First-principles data

crystal  system  functional  remark  quadrupole coupling C_Q of ²H [MHz]  field-gradient asymmetry η
amorphous InGaZnO₄ generated with a cooling rate of 3 K/ps  H atom (neighbours Zn at 1.74 Å (which has 3 O), In at 2.07 Å (4 O), In at 2.09 Å (5 O); nearest O at 2.66 and 2.77 Å) at an O vacancy holding one H (charge +1; as H on metal; the missing O was bonded to 2 In and 1 Zn; nearest metals Zn at 1.8 Å, In at 2.1 Å, In at 2.1 Å, Ga at 3.3 Å and Zn at 3.5 Å)  DFT (r2SCAN)  such values missed their lab check, which had only other elements; a learned potential made the glass; the sign means little, as η is near 1  -0.037  0.93